Calculations on SiGe (F-43m) with a substitutional carbon concentration of 1.5×10²¹ cm⁻³ (6.25% of the germanium sublattice) (ordered alloy host, periodically repeated neutral impurities of -43m point symmetry, r2SCAN lattice of the dopant-free host) with r2SCAN meta-GGA (remark: not checked against measurements) yield a mean nearest-neighbour distance of carbon of 2.033 Å, a C displacement from the substitutional site of 0.00 Å and a ⟨d_NN⟩ of the replaced atom in the pure host of 2.402 Å.